First-principles data

According to rigid-ion Morse (force field), Mg2ZnO3 [Immm, orthorhombic] (uniaxial strain ∥ [001]: +0.8%) has an E(ε) − E(0) of 0.489 meV atom⁻¹ and a uniaxial stress (tension positive) of 2.080 GPa.
According to GAM, CsOsF6 (caesium hexafluoroosmate(V)) [R-3, rhombohedral] (uniaxial strain ∥ [1-100]: +3%) has an E(ε) − E(0) of 1.400 meV atom⁻¹ and a uniaxial stress (tension positive) of 0.585 GPa.
According to PBEsol+U, hexagonal zinc monoselenide (uniaxial strain ∥ [11-20]: -0.5%) has an E(ε) − E(0) of 0.136 meV atom⁻¹ and a uniaxial stress (tension positive) of -0.387 GPa.
According to PET-OMat-S (machine-learned potential), LiSeSbS [Pm, monoclinic] (strained +3% in shear between [001] and [010]) has an E(ε) − E(0) of 0.769 meV atom⁻¹ and a shearing stress of 0.357 GPa.
At the r2SCAN level, BaCa4Cd [P4/mmm, tetragonal] (biaxial ε∥ = +3%, (001) plane) (remark: doubtful) shows an E(ε) − E(0) of 5.426 meV atom⁻¹.
According to PET-MAD-S 1.6 (machine-learned potential), MgGeN2 (magnesium germanium nitride) [P3m1, trigonal] (uniaxial strain ∥ [0001]: -3%) has an E(ε) − E(0) of 10.06 meV atom⁻¹ and a uniaxial stress (tension positive) of -8.719 GPa.
According to rigid-ion Morse (force field), magnesium metasilicate post-perovskite (strained +3.38% in shear between [010] and [100]) has an E(ε) − E(0) of 1.104 meV atom⁻¹ and a shearing stress of 1.208 GPa.
At the rigid-ion Morse (force field) level, paraelectric barium aluminum oxide (strained +5.4% in shear between [1-100] and [0001]) shows an E(ε) − E(0) of 1.339 meV atom⁻¹ and a shearing stress of 0.969 GPa.
At the LDA level, Pb4SnS3Se2 [Imm2, orthorhombic] (biaxial ε∥ = -1%, (100) plane) shows an E(ε) − E(0) of 1.971 meV atom⁻¹ and an average in-plane stress (tensile positive) of -1.211 GPa.
According to PBEsol, Y3Sc2InN6 [C2/m, monoclinic] (uniaxial strain ∥ [010]: +2.4%) has an E(ε) − E(0) of 6.192 meV atom⁻¹ and a uniaxial stress (tension positive) of 6.093 GPa.
According to r2SCAN, wolframite-type gallium orthotantalate (uniaxial strain ∥ [100]: -1%) has an E(ε) − E(0) of 0.691 meV atom⁻¹ and a uniaxial stress (tension positive) of -2.070 GPa.
According to BLYP, ZnV2O6 [C2] (+5.4% shear strain between [010] and [001]) has an E(ε) − E(0) of 4.050 meV atom⁻¹ and a shearing stress of 1.663 GPa.
At the SevenNet-0 (machine-learned potential) level, Zr2GaSb3 [P-4m2, tetragonal] (strained +1.2% in shear between [100] and [001]) shows an E(ε) − E(0) of 0.029 meV atom⁻¹ and a shearing stress of 0.120 GPa.
According to MACE-MPA-0+D3(BJ) (machine-learned potential), AlRhF6 [R-3, rhombohedral] (uniaxial strain ∥ [1-100]: +1.5%) has an E(ε) − E(0) of 0.431 meV atom⁻¹ and a uniaxial stress (tension positive) of 0.785 GPa.
According to LDA, AlBN2 [Pm] (+0.75% biaxial strain in the (100) plane) has an E(ε) − E(0) of 0.901 meV atom⁻¹ and an average in-plane stress (tensile positive) of 2.288 GPa.
At the MACE-MPA-0 (machine-learned potential) level, FeCo2PdN [P4/mmm] (+2.25% shear strain between [110] and [001]) shows an E(ε) − E(0) of 1.646 meV atom⁻¹ and a shearing stress of 2.148 GPa.